Calculated properties

Sr$_{2}$TlInCl$_{2}$Br$_{4}$ in Pm was studied in WC (remark: doubtful: it includes the strain energy of another functional's geometry), where its enthalpy of mixing ΔH$_{mix}$ from the P21/m end members SrInClBr$_{2}$ and SrTlClBr$_{2}$ equals 0.208 meV per atom.